First-principles data

1. YScGa2N4 (Cm), at 3 GPa: DFT (PBE) volume 12 Å3/atom
2. ScLa3O6 (P3m1), fixed La3YO6 cell: r2SCAN meta-GGA calculated smallest valence-to-conduction band gap at the same k-point 3.784 eV
3. FeNaO2 (C2/m), (001) biaxial strain, ε∥ = +2%, ε⊥ = 0: AM05 calculated electronic band gap 0.0 eV
4. MgCdZn2S4 (Pm): DFT (PBEsol) electron effective mass 0.18 m0
5. LaScAl2O6 (Fm-3m): DFT (PBEsol) elastic constant C44 147.8 GPa, νH 0.229, longitudinal sound speed in the polycrystalline material 8.544 km/s, transverse acoustic velocity vT in polycrystalline form 5.067 km/s, Debye temperature ΘD from the average sound velocity 772.4 K
6. TiAlC2 (P4/mmm): DFT (PBEsol) (remark: without LO-TO splitting) top zone-centre optical mode 599 1/cm
7. CuZrSi2 (P4/nmm), (001)-plane biaxial strain: -1%: DFT (PBE) volume 15 Å3/atom
8. Al5NiTi2 (P2): MACE-MPA-0 (machine-learned potential) heat of formation -0.2 eV atom⁻¹